First-principles data

| Compound | Space group | Method | Bulk modulus [GPa] | experimental value |
|---|---|---|---|---|
| ordered Ga0.5Al0.5F3 | No. 148 | r2SCAN | 45 | - |
| Be4 Po1 Te3 | No. 215 | r²SCAN+rVV10 | 59 | - |
| Cs1 P3 Pa2 | No. 164 | r2SCAN | 62 | - |
| Au1 Pd2 Zr6 | No. 139 | r2SCAN | 129 | - |
| In2 Na1 Se4 Tl1 | No. 166 | r²SCAN+rVV10 | 48 | - |
| Ge3 Sc4 | No. 220 | r2SCAN | 87 | - |
| forsterite (Mg2SiO4) | Pnma | r2SCAN | 132 | bulk modulus 128.8 GPa (forsterite, 298 K, adiabatic, resonance ultrasonic spectroscopy) |
| B2 Ru5 Ta3 | No. 127 | r2SCAN | 305 | - |